Simulation summary

Within HSE06, TiGeO4 in I-4m2, no. 119 is found to have a calculated least direct gap of 4.28 eV and a calculated band gap with spin-orbit coupling of 4.02 eV.
As measured, MgSiO3 (enstatite, Pbca) has a band gap of 8.8 eV (300 K, normal-incidence specular reflectance). high-pressure clinoenstatite (magnesium metasilicate) was studied in GW (G0W0 from r²SCAN), where its calculated least direct gap equals 8.47 eV, its quasiparticle weight at valence top equals 0.81 and its quasiparticle weight at conduction bottom equals 0.87.
Within HSE06, K7O2I2Cl in I4/mmm is found to have a calculated least direct gap of 2.45 eV, a calculated band gap with spin-orbit coupling of 2.44 eV and a calculated least direct gap with spin-orbit coupling of 2.44 eV.
Within HSE06, Rb2MoBrCl6 in P1 is found to have a calculated least direct gap of 1.06 eV.
Within r²SCAN+rVV10, Cs3AtO4 in Imm2, no. 44 is found to have a calculated least direct gap of 2.40 eV, a calculated band gap with spin-orbit coupling of 2.21 eV and a calculated least direct gap with spin-orbit coupling of 2.25 eV.
CaMnGe in P4/nmm, no. 129 was studied in GW (G0W0 from HSE06), where its calculated least direct gap equals 0.76 eV, its calculated band gap with spin-orbit coupling equals 0.72 eV, its quasiparticle weight at valence top equals 0.74 and its quasiparticle weight at conduction bottom equals 0.75.
C9H7NS2 in P21/c, no. 14 was studied in HSE06, where its calculated least direct gap equals 3.64 eV and its calculated band gap with spin-orbit coupling equals 3.64 eV.
Within r2SCAN, Sr2AuScO6 in Fm-3m is found to have a calculated least direct gap of 1.99 eV and a calculated band gap with spin-orbit coupling of 1.92 eV.
Within r2SCAN, CsNaAgF6 in C2 is found to have a calculated least direct gap of 0.75 eV.
TlS3Cl in P-1, no. 2 was studied in HSE06, where its calculated least direct gap equals 3.03 eV, its calculated band gap with spin-orbit coupling equals 2.86 eV and its calculated least direct gap with spin-orbit coupling equals 2.98 eV.
Eu2NiMnO6 double perovskite was studied in r²SCAN+U, where its calculated least direct gap equals 0.29 eV.
Within HSE06, Na2MnNpCl8 in P2/m is found to have a calculated least direct gap of 2.43 eV.
Within HSE06, MgFeCrO4 in P4122, no. 91 is found to have a calculated least direct gap of 3.15 eV.
Within r²SCAN+rVV10, K2Ge3As3 in Pnnm, no. 58 is found to have a calculated least direct gap of 1.50 eV.
Cu2ZnF8 in P4/mcc, no. 124 was studied in HSE06, where its calculated least direct gap equals 3.57 eV and its calculated band gap with spin-orbit coupling equals 3.50 eV.
Within HSE06, EuHfGe2O7 in C2, no. 5 is found to have a calculated least direct gap of 1.48 eV.
Within HSE06, AcFeN3 in C2/m, no. 12 is found to have a calculated least direct gap of 2.04 eV and a calculated band gap with spin-orbit coupling of 2.00 eV.
Within HSE06, ZnVSiO5 in P-1, no. 2 is found to have a calculated least direct gap of 2.87 eV.
Within GW (G0W0 from r²SCAN), tetragonal samarium orthovanadate in I41/amd, no. 141 (remark: 4f levels left out) is found to have a calculated least direct gap of 5.25 eV, a quasiparticle weight at valence top of 0.75 and a quasiparticle weight at conduction bottom of 0.77.
Within HSE06, CaEuH2Cl2 in P4mm, no. 99 is found to have a calculated least direct gap of 2.60 eV.
MnCmGe2O7 in Cmme, no. 67 was studied in HSE06, where its calculated least direct gap equals 3.43 eV and its calculated band gap with spin-orbit coupling equals 2.69 eV.
Ca10(CO3)(PO4)6 in P1 was studied in HSE06, where its calculated least direct gap equals 7.08 eV and its calculated band gap with spin-orbit coupling equals 7.06 eV.
V4O5F7 in P1, no. 1 was studied in HSE06, where its calculated least direct gap equals 2.69 eV.
KFeTiS3 in Cmcm, no. 63 was studied in HSE06, where its calculated least direct gap equals 1.07 eV.
Na2Ga2SeS2 in C2/m, no. 12 was studied in r2SCAN, where its calculated least direct gap equals 2.21 eV.
Y3NCl6 in P-1, no. 2 was studied in HSE06, where its calculated least direct gap equals 5.05 eV and its calculated band gap with spin-orbit coupling equals 4.96 eV.
Within HSE06, HfSn2F8 in C2/m is found to have a calculated least direct gap of 5.38 eV, a calculated band gap with spin-orbit coupling of 5.02 eV and a calculated least direct gap with spin-orbit coupling of 5.35 eV.
Within HSE06, Pt(NH3)4Cl2 in I4/mmm, no. 139 is found to have a calculated least direct gap of 4.26 eV, a calculated band gap with spin-orbit coupling of 4.08 eV and a calculated least direct gap with spin-orbit coupling of 4.08 eV.
Within GW (G0W0 from r²SCAN), suanite (dimagnesium diborate) is found to have a calculated least direct gap of 8.90 eV, a quasiparticle weight at valence top of 0.81 and a quasiparticle weight at conduction bottom of 0.87.
HoO(NO3) in Pcca, no. 54 was studied in HSE06 (remark: 4f levels left out), where its calculated least direct gap equals 4.54 eV.
Within HSE06, Li2MgPuSe4 in P2/m is found to have a calculated least direct gap of 1.35 eV.
Rb4InI5 in I4, no. 79 was studied in HSE06, where its calculated least direct gap equals 3.51 eV, its calculated band gap with spin-orbit coupling equals 3.41 eV and its calculated least direct gap with spin-orbit coupling equals 3.41 eV.